Calculated properties

Task: estimate the DFT-HSE06 result for substitutional Ga on the In site in cubic InP (F4̄3m, cubic).
Answer: single stable charge state of the dopant 0.00 e

Task: estimate the DD-RSH-CAM result for substitutional C on the Ti site in rhombohedral BaTiO₃ (remark: the carriers may be the host's own; a charge may not be stable).
Answer: maximum stable charge state, q_max 4 e

Task: estimate the optB88-vdW//rev-vdW-DF2 result for adsorbed CH₃NH on Ni(111) (remark: the same calculation in rev-vdW-DF2 missed its lab check).
Answer: formation energy taking CH₄(g), NH₃(g) and H₂(g) as reference states 0.43 eV

Task: estimate the DFT-r2SCAN result for interstitial Ag in β-Si3N4 (P63/m) (in its lowest form at each charge) (remark: the supercell may bias an open shell's anisotropy; not checked against measurements).
Answer: strain derivative of the formation energy in charge state 0 under tensile biaxial strain in the (001) plane -182 meV/% and strain derivative of the defect formation energy under uniaxial tension along [100], charge state 0 -53 meV/%